Calculated properties

Calculations on gaseous RuH2(PF3)2⁺ (doublet, rearranged, cation of: dihydridobis(trifluorophosphine)ruthenium) with ωB97X-D3(BJ) yield a shortest Ru-H distance of 1.604 Å and a shortest Ru-P distance of 2.310 Å.
Calculations on gaseous RuH2⁺ (quartet, rearranged, cation of: ruthenium dihydride) with ωB97X-D3(BJ) yield a shortest Ru-H distance of 1.803 Å and a H-Ru-H angle of 26 degrees.
With ωB97X-D3(BJ), we obtain for gaseous RuH4 (name: ruthenium tetrahydride) a shortest Ru-H distance (center to ligand) of 1.509 Å, a longest Ru-H distance (center to ligand) of 1.548 Å, a smallest H-Ru-H angle of 64 degrees and a largest H-Ru-H angle of 103 degrees.
Calculations on gaseous RuH2F2⁺ (quartet, rearranged, cation of: difluorodihydridoruthenium) with ωB97X-D3(BJ) yield a shortest Ru-H distance of 1.547 Å and a shortest Ru-F distance of 1.781 Å.